DFT results

Within DFT-PBEsol, TiGeO4 (Cmmm) (remark: doubtful) is found to have a formation energy per atom of -2.5 eV/atom.

Within DFT-PBE, In2GaAlO6 (P-6m2) is found to have a formation energy per atom of -1.9 eV/atom.

monoclinic HfSiC2 (Cm, monoclinic) was studied in PET-MAD-S 1.6 (machine-learned potential), where its formation energy per atom equals -0.2 eV/atom.

trigonal AlGa3As3Sb (P3m1, trigonal) was studied in PET-OMat-S (machine-learned potential), where its formation energy per atom equals -0.3 eV/atom.

monoclinic Ni3PdSiGe3 (Pm, monoclinic) was studied in DFT-PBEsol, where its formation energy per atom equals -0.4 eV/atom.

A sheet of TiSeTe was studied in PET-OMat-S (machine-learned potential), where its formation energy per atom equals -0.9 eV/atom.

Within vdW-DF-cx, cubic Ga4ZnCdO8 (F-43m, cubic) is found to have a formation energy per atom of -1.9 eV/atom.

Within DFT-PBE, orthorhombic Al9Ta2Ti (Fmmm, orthorhombic) (remark: doubtful: it includes the strain energy of another functional's geometry) is found to have a formation energy per atom of -0.4 eV/atom.

tetragonal HfSc2BaO6 (P4/mmm, tetragonal) was studied in DFT-PBEsol, where its formation energy per atom equals -3.0 eV/atom.

Mg2AsCl (R3m) was studied in PBE+D3(BJ), where its formation energy per atom equals -0.8 eV/atom.

rhombohedral SnCd2Pb2S5 (R3m, rhombohedral) was studied in DFT-PBEsol, where its formation energy per atom equals -0.5 eV/atom.

tetragonal PdK2Br4 (P4/mmm, tetragonal) was studied in PET-OMAD-S (machine-learned potential), where its formation energy per atom equals -1.3 eV/atom. In experiments on it, the formation enthalpy is -908.8 kJ/mol.

Within PBE+D3(BJ), ReSSe (P-6m2) is found to have a formation energy per atom of -0.2 eV/atom.

trigonal GaB3N3P (P3m1, trigonal) was studied in SevenNet-l3i5 (machine-learned potential) (remark: doubtful: it includes the strain energy of another functional's geometry), where its formation energy per atom equals 0.1 eV/atom.

orthorhombic WHfB2 (Amm2, orthorhombic) was studied in DFT (LDA), where its formation energy per atom equals -0.7 eV/atom.

cubic TaAlBa2O6 (Fm-3m, cubic) was studied in DFT-PBEsol, where its formation energy per atom equals -3.2 eV/atom.